a shorted capacitor of monoclinic (P21/c) ZrO2 (001) between Ni(001) electrodes, 8 cation planes thick, clamped to the polar phase's lattice, twofold axis a along the polar phase's long axis, fcc Ni strained to fit the film, abrupt single-domain model
functional: r²SCAN+rVV10
remark: not checked against measurements
out-of-plane zero-field polarization of the structure at the film center, relative to cubic fluorite: 0.0 μC cm⁻²
electric displacement D at the film center: 0.0 μC cm⁻²
εzz at the film center (relative to bulk at the same in-plane lattice): 0.3 %

polar o-phase (Pca21) Hf₀.₅Zr₀.₅O₂ (001) layer between two grounded Si-terminated CoSi₂ (001) contacts, 8 cation planes thick, ordered alloy, fluorite-type CoSi2 strained to fit the film, abrupt single-domain model, polarization counted from cubic fluorite, with 1 O added for each outermost cation at its top interface, polarized away from the top interface
functional: r²SCAN+rVV10
remark: not checked against measurements; the electrode is strained by up to 5.1%
out-of-plane zero-field polarization of the structure at the film center, relative to cubic fluorite: 55.7 μC cm⁻²
electric displacement D at the film center: 55.9 μC cm⁻²
εzz at the film center (relative to bulk at the same in-plane lattice): -0.1 %

a shorted capacitor of polar (Pca21) Hf0.5Zr0.5O2 (001) between Ta-ended TaN(111) electrodes, 8 cation planes thick, ordered alloy, rock-salt TaN strained to fit the film, abrupt single-domain model, polarization counted from cubic fluorite, with 1/2 N added for each outermost cation at its top interface, polarized toward the top interface
functional: r²SCAN+rVV10
remark: not checked against measurements; an electrode reconstructed; the film became distorted at an interface
out-of-plane zero-field polarization of the structure at the film center, relative to cubic fluorite: 54.5 μC cm⁻²
electric displacement D at the film center: 54.2 μC cm⁻²
εzz at the film center (relative to bulk at the same in-plane lattice): 0.1 %

(0001)-oriented wurtzite Al₀.₆₇Sc₀.₃₃N between shorted (110)-oriented molybdenum electrodes, 8 cation planes thick, ordered alloy with zigzag chains of the rarer cation, bcc Mo strained to fit the film, single domain, with Ti in place of the metal of the electrode's first plane at its top interface, polarized away from the top interface
functional: r²SCAN+rVV10
remark: not checked against measurements
out-of-plane polarization Pz of the film's central structure, evaluated at zero field with the nonpolar layered hexagonal phase as the reference: 111.7 μC cm⁻²
electric displacement D at the film center: 114.6 μC cm⁻²
εzz at the film center (relative to bulk at the same in-plane lattice): 0.7 %
average out-of-plane polar displacement of cations relative to anions in the bulk: 0.50 Å

a shorted capacitor of tetragonal (P4mm) PbZr0.5Ti0.5O3 (001) between Ni(001) electrodes, 17 cation planes thick, ending in (Zr,Ti)O2, ordered alloy, fcc Ni strained to fit the film, abrupt single-domain model
functional: r²SCAN+rVV10
remark: not checked against measurements; carriers spilled into the film in r2SCAN+rVV10, so barriers and fields reflect a pinned band edge, not the interface
thickness-direction zero-field polarization of the structure midway through the film: 71.7 μC cm⁻²
electric displacement D at the film center: 68.9 μC cm⁻²